Calculated properties

Formula, System, Functional, Remark, Energy relative to the polar form [meV per 10-atom cell]
a CuInP2S6-type monolayer of CuAlP2S6, "in a form with the mobile ion in the middle plane, moved towards the phosphorus, on the polar form's lattice", DFT-PBEsol, not checked against measurements, 135.27